Computed values

As measured, WO3 (P21/c) has an electron mass of 0.9 m_e (298 K, approximate value). When tungsten(VI) oxide in P4/nmm, tetragonal is calculated with r2SCAN+D4 (remark: or more), the heaviest principal electron mass is 50 m0 and the mh* along the heaviest direction is 50 m0.
We ran r2SCAN+rVV10 on ZnC2PH6Cl in Cmc21, orthorhombic and found that its E_f is -0.37 eV/atom.